According to revPBE, cubic lead titanate (starting from the Pm-3m structure) (remark: doubtful: it includes the strain energy of another functional's geometry) has an energy relative to the P4mm phase of 36.97 meV per atom. According to PBE, cubic barium titanate (input space group Pmmm, No. 47) has an energy relative to the P4mm phase of 11.62 meV per atom.